First-principles data

Crystal & Symmetry & System & Functional & Result & measured \\
\hline
NaGaO2 & I-42d & - & r2SCAN meta-GGA & mass per unit volume 4.04 g/cc; energy above the convex hull of competing phases 6 meV/atom; cohesion energy 4.45 eV atom⁻¹ & NaGaO2 (β-NaFeO2 type, Pna21): density 3.91 g/cm³ \\
monoclinic Ga$_2$GeO$_5$ & C2/m, no. 12 & compare: mixture & RPBE against the same mixture & ΔE$_{RPBE}$ vs. competing-phase mixture -10 meV/atom & - \\
orthorhombic KIO$_3$ (potassium iodate) & Pna2$_1$, no. 33 & - & r2SCAN meta-GGA & ε$_∞$ 3.25; lowest zone-center optical phonon frequency 34 cm⁻¹; wavenumber of the highest vibrational mode at the Brillouin zone center with TO–LO splitting 811 cm⁻¹; average polar-mode frequency ⟨ω⟩ 87 cm⁻¹ & - \\
tetragonal LiPdCu$_2$ & P4/mmm, no. 123 & - & r2SCAN meta-GGA & enthalpy of formation -0.20 eV atom⁻¹ & - \\